DFT results

## Mo1 Se1 Te1 [P6̄m2]
LDA results
ΔEf: -0.50 eV atom⁻¹

## Fe2 Na1 S4 [P2/m]
PBE results
ΔEf: -0.53 eV atom⁻¹

## Cd3 Na2 Te4 [P4̄3m]
revPBE results
ΔEf: -0.61 eV atom⁻¹

## SnPb3Se4 [Pm-3m]
PBE+rVV10L results
ΔEf: -0.54 eV atom⁻¹

## Mo3 Se8 Ta1 [Imm2]
PBE+D3(BJ) results
ΔEf: -0.70 eV atom⁻¹

## Ni3 Sb2 Sn2 [Cm]
PBE results
remark: doubtful: it includes the strain energy of another functional's geometry
ΔEf: -0.07 eV atom⁻¹

## B7 N8 Sc1 [Amm2]
PET-MAD-S 1.6 (machine-learned potential) results
remark: doubtful: it includes the strain energy of another functional's geometry
ΔEf: -1.07 eV atom⁻¹

## anti-Ruddlesden–Popper Ba₄As₂O [I4/mmm]
MACE-MPA-0 (machine-learned potential) results
ΔEf: -1.52 eV atom⁻¹

## Al3 C4 Ta2 [P6₃/mmc]
LAK results
remark: doubtful: it includes the strain energy of another functional's geometry
ΔEf: -0.34 eV atom⁻¹

## GeSb2Te4 [I-4m2]
LDA results
ΔEf: 0.00 eV atom⁻¹
experiment: GeSb2Te4 (phase not stated): formation enthalpy = -92 kJ/mol

## Ba2 La1 Li3 O7 [Pmmm]
vdW-DF2 results
ΔEf: -2.47 eV atom⁻¹

## Hf2 O9 Pb3 Zr1 [P3̄m1]
MACE-MPA-0 (machine-learned potential) results
ΔEf: -2.65 eV atom⁻¹